DFT results

At the MACE-MPA-0 (machine-learned potential) level, Ti4Ga2Sn3Ge3 (space group Cm) shows a transverse speed of sound in a polycrystal of 3.062 km/s and an elastic Debye temperature of 387.9 K. At the PET-OMat-S (machine-learned potential) level, Y3Cu3Al2In (space group Amm2) shows a transverse speed of sound in a polycrystal of 2.725 km/s and an elastic Debye temperature of 333.5 K. At the DFT (PBEsol) level, Fe3Al (space group Immm) shows a transverse speed of sound in a polycrystal of 3.472 km/s and an elastic Debye temperature of 514.0 K. At the SevenNet-l3i5 (machine-learned potential) level, ordered Zr0.75Ti0.25Pd3 (space group P-3m1) shows a transverse speed of sound in a polycrystal of 2.192 km/s and an elastic Debye temperature of 290.8 K. According to DFT (PBEsol), Sc4SnSe2S (space group Imma) has a transverse speed of sound in a polycrystal of 3.071 km/s and an elastic Debye temperature of 372.9 K. According to GFN1-xTB (tight binding), ordered PbS0.25Te0.625Se0.125 (space group P2/m) has a transverse speed of sound in a polycrystal of 2.327 km/s and an elastic Debye temperature of 255.6 K. According to MACE-MPA-0 (machine-learned potential), PbTiAlSnO6 (space group Pm) (remark: doubtful: it relaxed to a cell whose proportions differ from the given one's by over 8%) has a transverse speed of sound in a polycrystal of 2.544 km/s and an elastic Debye temperature of 356.8 K. At the r2SCAN meta-GGA level, HfTaNbWSi2 (space group Cm) shows a transverse speed of sound in a polycrystal of 3.112 km/s and an elastic Debye temperature of 407.6 K. According to MACE-MPA-0 (machine-learned potential), ordered Ta0.75Nb0.25CrB2 (space group Cm) has a transverse speed of sound in a polycrystal of 4.255 km/s and an elastic Debye temperature of 653.1 K. At the PET-MAD-S 1.6 (machine-learned potential) level, La2Au2Cu3Pt (space group Cm) shows a transverse speed of sound in a polycrystal of 1.507 km/s and an elastic Debye temperature of 187.3 K. According to rigid-ion Morse (force field), Mg2CrFeAl2O8 (space group Imm2) (remark: not the ground state) has a transverse speed of sound in a polycrystal of 3.942 km/s and an elastic Debye temperature of 619.7 K. At the EAM (force field) level, Au5CuNi3 (space group Fmm2) shows a transverse speed of sound in a polycrystal of 1.484 km/s and an elastic Debye temperature of 204.5 K. At the MACE-MPA-0 (machine-learned potential) level, Fe3Co3NiPt (space group C2/m) shows a transverse speed of sound in a polycrystal of 2.747 km/s and an elastic Debye temperature of 398.5 K. At the DFT (PBEsol) level, Cu3SnSb (space group P21/m) shows a transverse speed of sound in a polycrystal of 1.505 km/s and an elastic Debye temperature of 198.9 K. According to PET-OMAD-S (machine-learned potential), Mg15Rh3CuHg2 (space group C2/m) has a transverse speed of sound in a polycrystal of 2.296 km/s and an elastic Debye temperature of 283.9 K. According to MACE-MPA-0 (machine-learned potential), ordered Hf0.75Ti0.25TaSi (space group Amm2) has a transverse speed of sound in a polycrystal of 2.824 km/s and an elastic Debye temperature of 364.5 K. According to PET-OMat-S (machine-learned potential), ordered La2YP0.5Sb2.5 (space group P-1) has a transverse speed of sound in a polycrystal of 2.221 km/s and an elastic Debye temperature of 231.9 K. At the PET-OMAD-S (machine-learned potential) level, ordered CdGa4Sb4Te0.5S0.5 (space group Pm) shows a transverse speed of sound in a polycrystal of 2.061 km/s and an elastic Debye temperature of 223.6 K. At the DFT (PBEsol) level, InTiF5 (space group Imm2) shows a transverse speed of sound in a polycrystal of 1.389 km/s and an elastic Debye temperature of 175.6 K. At the DFT (PBEsol) level, Sn4S7O (space group R3m) shows a transverse speed of sound in a polycrystal of 2.579 km/s and an elastic Debye temperature of 303.8 K. At the DFT (PBEsol) level, Mn2Co4Ga2C (space group I4/mmm) shows a transverse speed of sound in a polycrystal of 3.379 km/s and an elastic Debye temperature of 509.8 K. According to PET-OMat-S (machine-learned potential), La6Hf2Sc (space group Immm) has a transverse speed of sound in a polycrystal of 1.431 km/s and an elastic Debye temperature of 150.5 K. According to Stillinger-Weber (force field), ordered HgS0.75Te0.125Se0.125 (space group Cm) has a transverse speed of sound in a polycrystal of 1.662 km/s and an elastic Debye temperature of 186.6 K. At the r2SCAN meta-GGA level, ordered Mg0.4Cd0.4Hg0.2Se0.2Te0.8 (space group Cm) shows a transverse speed of sound in a polycrystal of 1.622 km/s and an elastic Debye temperature of 168.6 K.